Calculated properties

Compound & Symmetry & Method & Result \\
\hline
Zn2CuCa8 & C2/m & r²SCAN & copper 3d occupation number per atom 9.9; band center ε_3d − E_F of occupied Cu states -2.70 eV; zinc 3d occupation number per atom 10; band center ε_3d − E_F of occupied Zn states -7.07 eV \\
In5Ag4La2 & Immm & r²SCAN & lanthanum 5d occupation number per atom 2.2; band center ε_5d − E_F of occupied La states -2.08 eV; lanthanum 4f occupation number per atom 0.1; band center ε_4f − E_F of occupied La states -1.56 eV; silver 4d occupation number per atom 9.7; band center ε_4d − E_F of occupied Ag states -5.27 eV \\
C15H13ClN2O3 & P-1 & r²SCAN+rVV10 & nitrogen 2p occupation number per atom 3.5; N 2p-band center vs. VBM (occupied states) -5.23 eV; chlorine 3p occupation number per atom 5.7; Cl 3p-band center vs. VBM (occupied states) -0.58 eV \\
PuCuKBr6 & C2/c & r²SCAN+U+rVV10 & potassium 3p occupation number per atom 6.0; band center ε_3p − E_F of occupied K states -13.04 eV; copper 3d occupation number per atom 9.8; band center ε_3d − E_F of occupied Cu states -2.25 eV; plutonium 6d occupation number per atom 2.1; plutonium 5f occupation number per atom 5.0 \\
Al3Ag5 & Pmm2 & r²SCAN & silver 4d occupation number per atom 9.8; band center ε_4d − E_F of occupied Ag states -5.48 eV; aluminum 3p occupation number per atom 2.5; band center ε_3p − E_F of occupied Al states -3.92 eV \\
ordered CoIn0.2Al0.8 & P4/mmm & r²SCAN & aluminum 3p occupation number per atom 2.3; band center ε_3p − E_F of occupied Al states -4.26 eV \\
Zn2YGe & P4/mmm & r²SCAN & germanium 4p occupation number per atom 3.3; band center ε_4p − E_F of occupied Ge states -2.79 eV \\
beta-thallium tellurite & - & r²SCAN+rVV10 & tellurium 5p occupation number per atom 2.0; Te 5p-band center vs. VBM (occupied states) -4.22 eV; oxygen 2p occupation number per atom 4.9; O 2p-band center vs. VBM (occupied states) -2.66 eV \\
CeNa3Cs4F12 & Im-3m & r²SCAN & fluorine 2p occupation number per atom 5.6; band center ε_2p − E_F of occupied F states -1.74 eV \\
In2SrBa2 & P-3m1 & r²SCAN & barium 5p occupation number per atom 6.0; band center ε_5p − E_F of occupied Ba states -14.54 eV; indium 5s occupation number per atom 1.7; band center ε_5s − E_F of occupied In states -5.20 eV; indium 5p occupation number per atom 2.9; band center ε_5p − E_F of occupied In states -1.19 eV \\
Ga2InCl7 & Pna21 & r²SCAN+rVV10 & chlorine 3p occupation number per atom 5.4; Cl 3p-band center vs. VBM (occupied states) -2.51 eV \\
InAg2CsCl6 & R3 & r²SCAN+rVV10 & indium 5p occupation number per atom 1.4; chlorine 3p occupation number per atom 5.5; Cl 3p-band center vs. VBM (occupied states) -2.72 eV \\
PuAgNaCl5 & C2/c & r²SCAN+U & silver 4d occupation number per atom 9.9; Ag 4d-band center vs. VBM (occupied states) -2.05 eV; plutonium 6d occupation number per atom 1.8; plutonium 5f occupation number per atom 5.2; Pu 5f-band center vs. VBM (occupied states) -0.62 eV; chlorine 3p occupation number per atom 5.5 \\
Al2Zn3Sr & P6/mmm & r²SCAN & zinc 3d occupation number per atom 9.9; band center ε_3d − E_F of occupied Zn states -7.89 eV; aluminum 3p occupation number per atom 3.0; band center ε_3p − E_F of occupied Al states -3.58 eV \\
C15 Fe2Zr & - & r²SCAN & zirconium 4d occupation number per atom 3.2; band center ε_4d − E_F of occupied Zr states -2.34 eV; iron 3d occupation number per atom 6.7; band center ε_3d − E_F of occupied Fe states -2.57 eV \\
Y5CuW8O32 & C2 & r²SCAN & yttrium 4d occupation number per atom 1.1; Y 4d-band center vs. VBM (occupied states) -5.56 eV; copper 3d occupation number per atom 9.7; Cu 3d-band center vs. VBM (occupied states) -0.53 eV; tungsten 5d occupation number per atom 3.1; W 5d-band center vs. VBM (occupied states) -6.57 eV \\
Pu3BiRb3Se8 & C2/m & r²SCAN+rVV10 & rubidium 4p occupation number per atom 6.0; band center ε_4p − E_F of occupied Rb states -11.41 eV; bismuth 6s occupation number per atom 2.0; band center ε_6s − E_F of occupied Bi states -10.49 eV; bismuth 6p occupation number per atom 2.2; plutonium 6d occupation number per atom 2.1 \\
Rb2AmTa2O7 & I4/mmm & r²SCAN & rubidium 4p occupation number per atom 5.9; band center ε_4p − E_F of occupied Rb states -12.46 eV; americium 6d occupation number per atom 0.8; band center ε_6d − E_F of occupied Am states -5.87 eV; americium 5f occupation number per atom 6.8; band center ε_5f − E_F of occupied Am states -0.27 eV \\
CrMoY2C3 & Cm & r²SCAN & yttrium 4d occupation number per atom 2.0; molybdenum 4d occupation number per atom 5.0; band center ε_4d − E_F of occupied Mo states -3.43 eV; chromium 3d occupation number per atom 5.0; band center ε_3d − E_F of occupied Cr states -2.56 eV; carbon 2p occupation number per atom 3.2 \\
In5TiSc6 & Cmmm & r²SCAN & indium 5p occupation number per atom 2.5; band center ε_5p − E_F of occupied In states -2.38 eV \\
K2Sb(SO4)F3 & P212121 & r²SCAN & sulfur 3p occupation number per atom 1.2; S 3p-band center vs. VBM (occupied states) -5.90 eV; oxygen 2p occupation number per atom 4.9; O 2p-band center vs. VBM (occupied states) -2.70 eV; fluorine 2p occupation number per atom 5.7; F 2p-band center vs. VBM (occupied states) -3.36 eV \\
Ga2CaSr2Ge2 & Immm & r²SCAN & germanium 4p occupation number per atom 3.7; band center ε_4p − E_F of occupied Ge states -2.25 eV \\
AlPS4 (aluminum thiophosphate) & P21/c & r²SCAN+rVV10 & aluminum 3p occupation number per atom 1.6; phosphorus 3p occupation number per atom 2.8; sulfur 3p occupation number per atom 4.5; S 3p-band center vs. VBM (occupied states) -2.54 eV \\
Zr2Ru5ZnSi2 & P4/mbm & r²SCAN & zirconium 4d occupation number per atom 2.9; band center ε_4d − E_F of occupied Zr states -2.57 eV; ruthenium 4d occupation number per atom 7.5; band center ε_4d − E_F of occupied Ru states -2.46 eV; zinc 3d occupation number per atom 9.9; band center ε_3d − E_F of occupied Zn states -6.72 eV \\
C30H22Br8Cd2N4O12 & P-1 & r²SCAN+rVV10 & nitrogen 2p occupation number per atom 3.5; N 2p-band center vs. VBM (occupied states) -5.00 eV; hydrogen 1s occupation number per atom 0.6; H 1s-band center vs. VBM (occupied states) -6.23 eV; cadmium 4d occupation number per atom 10; Cd 4d-band center vs. VBM (occupied states) -6.55 eV \\
K2SnO3 & Pnma & r²SCAN & oxygen 2p occupation number per atom 5.1; O 2p-band center vs. VBM (occupied states) -1.37 eV \\
Ba2YPdO6 & Fm-3m & r²SCAN & barium 5p occupation number per atom 5.9; band center ε_5p − E_F of occupied Ba states -10.67 eV; yttrium 4d occupation number per atom 1.4; band center ε_4d − E_F of occupied Y states -2.57 eV; palladium 4d occupation number per atom 7.6; band center ε_4d − E_F of occupied Pd states -4.27 eV \\
Rb2CsSb2Br9 & P-3m1 & r²SCAN+rVV10 & cesium 5p occupation number per atom 6.0; Cs 5p-band center vs. VBM (occupied states) -7.92 eV; rubidium 4p occupation number per atom 6.0; Rb 4p-band center vs. VBM (occupied states) -10.77 eV; antimony 5s occupation number per atom 1.9; Sb 5s-band center vs. VBM (occupied states) -8.04 eV \\
AgCo4Nb & F-43m & r²SCAN & niobium 4d occupation number per atom 4.5; band center ε_4d − E_F of occupied Nb states -2.82 eV; cobalt 3d occupation number per atom 7.8; band center ε_3d − E_F of occupied Co states -2.86 eV; silver 4d occupation number per atom 9.7; band center ε_4d − E_F of occupied Ag states -5.53 eV \\
BiAc2LiO6 & P21/c & r²SCAN & actinium 5f occupation number per atom 0.4; Ac 5f-band center vs. VBM (occupied states) -1.69 eV; oxygen 2p occupation number per atom 4.9; O 2p-band center vs. VBM (occupied states) -1.46 eV \\
MgFe2P2O8 & P1 & r²SCAN+U & iron 3d occupation number per atom 6.2; Fe 3d-band center vs. VBM (occupied states) -3.58 eV; phosphorus 3p occupation number per atom 1.0; P 3p-band center vs. VBM (occupied states) -7.07 eV; oxygen 2p occupation number per atom 5.1; O 2p-band center vs. VBM (occupied states) -4.80 eV \\
Ga2RuY8 & C2/m & r²SCAN & yttrium 4d occupation number per atom 2.0; band center ε_4d − E_F of occupied Y states -1.39 eV; ruthenium 4d occupation number per atom 7.5; band center ε_4d − E_F of occupied Ru states -1.97 eV; gallium 4s occupation number per atom 1.2; band center ε_4s − E_F of occupied Ga states -6.36 eV \\